Task: estimate the ωB97X-D3(BJ) result for the gas-phase protolysis Ta(NH2)3I2 + NH3 → Ta(NH2)4I + HI.
Answer: d(Ta–N) of the new bond in the first product 1.96 Å, Mayer bond order of the first product's new tantalum–nitrogen bond 1.31, first product's Hirshfeld charge on tantalum 0.70 e, r(H–I) for the bond formed in the second product 1.61 Å and MBO(H–I) for the new bond in the second product 0.99